Calculated properties

At the DFT (r2SCAN) level, Nb on W's site in amorphous W2C (mean over sites) (remark: not checked against measurements; a learned potential made the glass) shows a substitutional defect formation energy (bulk Nb and bulk W reservoirs) of -1.00 eV.

At the DD-PBE0 on HSE06 geometries level, a defect pair of a magnesium substitutional on aluminum and a chlorine substitutional on oxygen (Mg<sub>Al</sub>–Cl<sub>O</sub>) in sapphire (alumina) (charge +1, spin 1/2, about C1 symmetry, nucleus: O with 3 Al at 1.86 to 2.02 Å, with the most spin) (remark: this charge is never the stable one) shows a ¹⁷O hyperfine coupling (A<sub>xx</sub> + A<sub>yy</sub> + A<sub>zz</sub>)/3 of -58.0 MHz, a ¹⁷O dipolar hyperfine coupling T (A∥ = a<sub>iso</sub> + 2T) of -113 MHz, a ¹⁷O NQCC of -11.8 MHz and a site spin magnetisation (Voronoi-cell integration) of 0.716 electrons.

At the PBEsol on HSE06 geometries level, a defect pair of a tin substitutional on silicon and a sulfur substitutional on oxygen (Sn<sub>Si</sub>–S<sub>O</sub>) in alpha-quartz silica (charge -1, spin 1/2, about C1 symmetry, nucleus: O with 1 Si at 1.58 Å and 1 Sn at 1.98 Å, 1.98 Å from the atom with the most spin) shows a ¹⁷O hyperfine coupling (A<sub>xx</sub> + A<sub>yy</sub> + A<sub>zz</sub>)/3 of -39.5 MHz, a ¹⁷O dipolar hyperfine coupling T (A∥ = a<sub>iso</sub> + 2T) of -5.80 MHz, a ¹⁷O NQCC of -4.30 MHz and a site spin magnetisation (Voronoi-cell integration) of 0.039 electrons.

According to ωB97M-V/SMD//B3LYP-D4 with 12 explicit outer waters and a learned potential's vibrations, the aqueous conversion of [Sr(C10H12N2O8)(H2O)3]²⁻ (tricapped trigonal prismatic, singlet, ligand bound by 2 amine N and 4 carboxyl O) to [Sr(C10H12N2O8)(H2O)2]²⁻ (dodecahedral, singlet, ligand bound by 2 amine N and 4 carboxyl O) (balanced by liquid water; ligand, in any protonation state: ethylenediaminetetraacetate) (remark: not checked against measurements; unsure by about 10 kJ/mol) has a standard ΔG at 25 °C of 5.0 kJ/mol.

At the HSE06 on r²SCAN geometries level, a Zn atom (bonded to 4 O; 2.78 Å from the defect) at interstitial H (charge +1; as a hydroxyl; nearest metals Zn at 2.3 Å, Ga at 2.3 Å, Zn at 2.8 Å, Ga at 2.9 Å and Ga at 3.0 Å) in a-In–Ga–Zn–O with cation ratio In:Ga:Zn = 1:3:2 (remark: such values missed their lab check; a learned potential made the glass; includes a lasting rearrangement of the glass) shows a nuclear quadrupole coupling constant C_Q of ⁶⁷Zn of 33.1 MHz.

According to DFT (r2SCAN), an O atom (bonded to 1 Ga and 3 Zn; 3.20 Å from the defect) at an O vacancy (charge +2; the missing O was bonded to 1 Ga and 3 Zn; nearest metals Zn at 2.3 Å, Zn at 2.5 Å, Zn at 2.6 Å, Ga at 2.8 Å and Zn at 3.2 Å) in a-In–Ga–Zn–O with cation ratio In:Ga:Zn = 1:3:6 (remark: not checked against measurements; a learned potential made the glass; includes a lasting rearrangement of the glass; without the cell's charged background, about 0.2 eV higher per unit of positive charge; with the core hole its sign may differ) has an initial-state O 1s core-level binding energy shift relative to the O average in the defect-free film of 0.12 eV and an O 1s BE shift (initial state only, same atom, defective minus pristine) of 0.14 eV.

At the hybrid DFT (HSE06) level, a single O vacancy in the near-interface region of an amorphous SiO<sub>2</sub>/(010)-oriented β-Ga<sub>2</sub>O<sub>3</sub> structure (5.8 Å into the amorphous SiO2 from interface 1, at a site bonded to 2 Si, Fermi level at the VBM of β-Ga2O3, against O2 molecules) (remark: one site in one model; includes a wider rearrangement of the stack; not converged with the cell's size; not checked against measurements) shows a formation energy of the +2 charge state of 0.57 eV.

At the HSE06 ΔSCF on r²SCAN+rVV10 geometries level, a surface Ti atom (bonded to 5 O, and to Cl of the adsorbate; 1.6 Å below the adsorbate-free surface's top heavy atom; one of 3 alike) beside intact adsorbed ZrCl4 on anatase TiO<sub>2</sub>(001) hydroxylated to 4.7 terminal OH groups/nm² (adsorbed at an areal density of 0.78/nm²) (remark: its lab check passed, but had no case like this; the real surface's full reconstruction is left out; its calibration, in a metal, may not carry over; less sure, as electrons probably drifted into a level that the hole pulls down; less sure for a transition metal in a compound) shows a BE(Ti 2p3/2) relative to E<sub>vac</sub> of the surface prior to adsorption (single-line experimental calibration) of 463.68 eV.